crystal, symmetry, system, theory, remark, result
trigonal GeMgN2, No. 156, -, PET-OMAD-S (machine-learned potential), -, elastic stiffness constant C44 46.86 GPa
hexagonal AuGeLu, No. 186, +1.5% axial strain in the [11-20] direction, AM05, -, ΔE vs. the undeformed cell 1.806 meV atom⁻¹; tension-positive uniaxial stress 1.872 GPa
orthorhombic AlAs4GaIn2, No. 25, -, HSE06, -, calculated energy band gap 0.83 eV
monoclinic Mg3S2Se, No. 8, -, PBEsol+D3(BJ), doubtful: it includes the strain energy of another functional's geometry, heat of formation -1.39 eV/atom